Calculated properties

| Crystal | Space group | System | Method | Remark | EA [eV] | experiment |
|---|---|---|---|---|---|---|
| RbGaF4 | - | film with its surfaces parallel to the (100) planes, slab thickness of about 7 Å, indexed in the ordered cell, F atoms nearest the surface replaced with Br | HSE06@PBE | - | 2.33 | - |
| chalcopyrite InGaP2 | - | (110) facet, film 4.0 angstroms in thickness | PBEsol | - | 3.76 | - |
| PbFCl-type BaHCl | - | (100) facet, film 8.7 angstroms in thickness | HSE06@PBE | - | 0.95 | - |
| CaBaS2 | #166 | (11-20) facet, film 6.3 angstroms in thickness | WC | - | 2.26 | - |
| Al2NP | #156 | (11-20) facet, film 7.0 angstroms in thickness | r²SCAN | - | 3.57 | - |
| β-GaS | #194 | freestanding sheet, 2-layer slab | PBE+D3(BJ) | - | 3.84 | - |
| SnS | Pnma | (010) surface, 8.0 Å film | PBE | - | 3.99 | SnS (Pnma): electron affinity = 3.65 eV (single crystal, 300 K, XPS and IPES) |
| Ba2ZrS4 | I4/mmm | (100) surface, 12.3 Å film | HSE06@PBE | - | 3.20 | - |
| CsCl | - | film with its surfaces parallel to the (001) planes, ≈14 Å thick, Cs → Rb substitution at the outermost Cs sites | HSE06 | - | 1.12 | - |
| Na4SbVAs4 | #23 | (010) facet, film 7.0 angstroms in thickness | PBE | - | 3.46 | - |
| GaAlAsSb | #156 | (11-20) facet, film 4.2 angstroms in thickness | WC | - | 3.67 | - |
| InAlP2 | #160 | (11-20) facet, film 4.0 angstroms in thickness | HSE06 | - | 3.42 | - |
| Al2GaAs3 | #156 | (11-20) facet, film 6.0 angstroms in thickness | PBE0@PBE | - | 4.48 | - |
| GeSb2SeTe3 | R3m | sheet, 1 layer | r2SCAN+rVV10 | doubtful | 4.07 | - |
| WS2 | - | neutral sulfur-on-tungsten antisite defect (SW) in a sheet, calculated in a cell of 36 atoms | HSEsol | - | 4.76 | - |
| NaBiSeTe | #160 | (11-20) facet, film 4.4 angstroms in thickness | LAK | - | 3.05 | - |